Simulation summary

1. trigonal CeCs2Cl6 [No. 164], holes: HSE06+SOC Seebeck coefficient at 300 K (doping 1e+18 per cm³) 733 μV/K, Seebeck coefficient at 300 K (doping 1e+19 per cm³) 535 μV/K, Seebeck coefficient at 300 K (doping 1e+20 per cm³) 338 μV/K, Seebeck coefficient at 300 K (doping 1e+21 per cm³) 150 μV/K
2. InGa2N3 [Cmc21], electrons: r2SCAN+SOC Seebeck coefficient at 300 K (doping 1e+18 per cm³) -241 μV/K, Seebeck coefficient at 300 K (doping 1e+19 per cm³) -87 μV/K, Seebeck coefficient at 300 K (doping 1e+20 per cm³) -24 μV/K